Calculated properties

With HSE06 hybrid DFT, we obtain for ordered In0.5Al0.5S [C2/c, no. 15] a magnetic moment of 0.00 Bohr magnetons per atom.
With r2SCAN meta-GGA, we obtain for MgGaF5 [P-1] a magnetic moment of 0.00 Bohr magnetons per atom.
Calculations on β-Ga2O3 [C2/m] with r2SCAN meta-GGA yield a magnetic moment of 0.00 Bohr magnetons per atom.
With r2SCAN meta-GGA, we obtain for CeN2 [C2/c] a magnetic moment of 0.00 Bohr magnetons per atom.
With r2SCAN meta-GGA, we obtain for CsZr6Se8 [Pmm2, no. 25] a magnetic moment of 0.00 Bohr magnetons per atom.
With r2SCAN meta-GGA, we obtain for Tm3Ru [Pnma, no. 62] (remark: 4f moments left out) a magnetic moment of 0.00 Bohr magnetons per atom.
With r2SCAN meta-GGA, we obtain for Ta3Ni4Pt2 [Immm, no. 71] a magnetic moment of 0.00 Bohr magnetons per atom.
With r²SCAN+rVV10, we obtain for Ac2MgTiS6 [P2_1/c, no. 14] a magnetic moment of 0.00 Bohr magnetons per atom.
Calculations on ScTi2N2 [Immm] with r2SCAN meta-GGA yield a magnetic moment of 0.00 Bohr magnetons per atom.
Calculations on ScMgCu4 [F-43m] with r2SCAN meta-GGA yield a magnetic moment of 0.00 Bohr magnetons per atom.
Calculations on Mg2Rh2Hg [Cmcm, no. 63] with r2SCAN meta-GGA yield a magnetic moment of 0.00 Bohr magnetons per atom.
With r²SCAN-L, we obtain for Ru2GaAlGe [I4_1/amd, no. 141] a magnetic moment of 0.00 Bohr magnetons per atom.